{"compound": "bare monoclinic ZrO2(-111)", "system": "ordered monolayer of the carboxylic acid C8H8O2 (R-COOH → RCOO* + H*, R = benzyl, H* on a surface anion), 4.51 molecules per nm², 2 per cell", "method": "rev-vdW-DF2", "average number of bonds to the surface [per molecule]": 1.5, "mean molecule–substrate oxygen–zirconium bond distance [Å]": 2.20}
{"compound": "thermal ALD of TiSi2 on Si-terminated C49-TiSi2(021) (axes a < c < b) from Ti(N(CH3)2)2Cl2, then Si2H6", "system": "doses: 10 Pa for 2 s then 100 Pa for 10 s, with 5 s purges", "method": "a mean-field microkinetic model on rev-vdW-DF2 (worse than guessing on published processes)", "remark": "this model missed its lab check; growth from the precursor alone may be false; the model has no sink for the precursor's carbon, so any that stays limits growth; some by-products' volatility is assumed; no growth of TiSi2, with solid Si3N4 favoured; that may be false, as this functional puts deposition too far uphill; the precursor alone deposits more if its residues can form a compound; not yet steady", "net Si atom uptake per ALD cycle at 300 °C [atoms/nm²]": 0.087, "net Ti atom uptake per ALD cycle at 300 °C [atoms/nm²]": 0.043}
{"compound": "cubic Y₂O₃", "space_group": "Ia-3, no. 206", "system": "vacancy-Zr pair (V_O–Zr_Y), charge 0, spin 1/2, on the Y site with 6 O at a mean 2.28 Å, about C1 symmetry, nucleus: Y with 5 O at 2.26 to 2.32 Å, 3.75 Å from the atom with the most spin", "method": "hybrid DFT (HSE06)", "N↑ − N↓ in the atom's Voronoi cell [electrons]": 0.152, "site-projected net spin of s character (PAW sphere) [electrons]": 0.013, "net p-electron spin within the atom's projector augmented-wave sphere [electrons]": 0.027, "atomic d spin population ρd (PAW sphere) [electrons]": 0.048, "atomic f spin population ρf (PAW sphere) [electrons]": 0.001}
{"compound": "a-InZnO (In:Zn = 1:2)", "system": "O atom (bonded to 1 In and 3 Zn; 3.31 Å from the defect) at an O vacancy (charge +2; the missing O was bonded to 2 In and 2 Zn; nearest metals Zn at 2.1 Å, Zn at 2.3 Å, In at 2.4 Å, In at 2.4 Å and Zn at 2.8 Å)", "method": "LAK on r2SCAN geometries", "remark": "such values missed their lab check; a learned potential made the glass; includes a lasting rearrangement of the glass", "¹⁷O quadrupole coupling constant (C_Q) [MHz]": 3.45}
{"compound": "SiO2 on Si0.5Ge0.5(001) strained to Si", "system": "Si atom (bonded to 3 O at 1.63 to 1.66 Å and 1 Si at 2.56 Å; 1.4 Å from the defect's centre; 3.2 Å into the amorphous SiO2 from the interface) at an O vacancy (charge 0; 2.2 Å into the amorphous SiO2 from the interface) in a stack", "method": "r2SCAN ΔSCF on HSE06 geometries", "remark": "atoms' shifts narrowly missed their lab check; one small model of the interface; the alloy is an ordered stand-in; the frozen core made Si's shifts 12% too large in test molecules", "Si 2p core-level shift relative to the same atom in the defect-free structure [eV]": -0.85}
{"compound": "reaction Hf(N(CH3)2)3(Cp)* → Hf(CH3NCH2)(N(CH3)2)2(Cp)* + H* on Hf/N-terminated HfN(100)", "method": "harmonic transition-state theory on RPBE//rev-vdW-DF2", "remark": "the reactant is unbound in this method, so this means little", "log10 of the rate constant of the forward reaction in s⁻¹ at 200 °C": 1.8, "log10 of the rate constant of the forward reaction in s⁻¹ at 300 °C": 3.8, "log10 of the rate constant of the forward reaction in s⁻¹ at 400 °C": 5.2}
{"compound": "RuSi", "space_group": "Pm-3m", "system": "Fe migration by the interstitial mechanism", "method": "DFT (r2SCAN)", "remark": "not checked against measurements", "barrier to long-range 3D migration [eV]": 0.21, "solution energy at the highest saddle point, relative to bulk Fe [eV]": 6.57}
{"compound": "nitrogen diffusing along a symmetric Σ3 (111)[1-10] tilt boundary in FCC iridium", "method": "DFT (r2SCAN)", "remark": "this method missed its lab check", "Em(N_i) along [1-10] [eV]": 2.02, "Em(N_i) along [11-2] [eV]": 2.02}